DFT (r2SCAN) predicts that Pt3V in #194 has a modulus of rigidity (G) of 76 GPa and an elastic modulus of 208 GPa.

DFT (r2SCAN) gives Mo15RuW16 in #71 a bulk elastic modulus of 297 GPa.

DFT (r2SCAN) predicts that a (0001)-oriented surface of C2Hf3Sb2 in #166 has a surface energy per unit area of 0.05 J/m².

DFT (r2SCAN) gives Ba6Ga10Al2O23(O2) in C2 a bulk elastic modulus of 73 GPa.

HSE06+D3 predicts that F8Hg2O6PbS2 in #147 has a ΔEf of -1.54 eV atom⁻¹.

DFT (r2SCAN) predicts that Al47Mo9Ti8 in #47 has a density of 4.30 g/cc, an energy above the convex hull of competing phases of 28 meV per atom, a cohesive energy of 4.39 eV atom⁻¹ and a DOS at the Fermi level of 0.33 per eV per atom.

r²SCAN+U predicts that Mo2O5 (molybdenum pentoxide) in #12 has a bulk elastic modulus of 101 GPa.

DFT (r2SCAN) gives CN3Ta4 in #5 a total magnetic moment per atom of 0.00 μ_B/atom.

derived from a search for surface states (r²SCAN) gives Ba2HfO6Sn in #225 a surface-to-bulk band gap ratio (semilocal DFT) of 53 %.

DFT (r2SCAN) predicts that a (201)-oriented surface of B2CdIr5MgNi in #10 has a surface energy per unit area of 1.93 J/m².

DFT (r2SCAN) predicts that RbBa3Ir6O19 in P21 has a total magnetic moment per atom of 0.00 μ_B/atom.

DFT (r2SCAN) predicts that the (100) surface of La2Mg2Zn2HfWO12 in P2/c has a surface energy per unit area of 1.28 J/m².